Simulation summary

According to r2SCAN+SOC, ordered Ta0.5Nb0.5TiAl2 (#139) (remark: doubtful: it includes the strain energy of another functional's geometry) has an enthalpy of mixing ΔH_mix from the P4/mmm end members TiNbAl2 and TaTiAl2 of 1.577 meV per atom.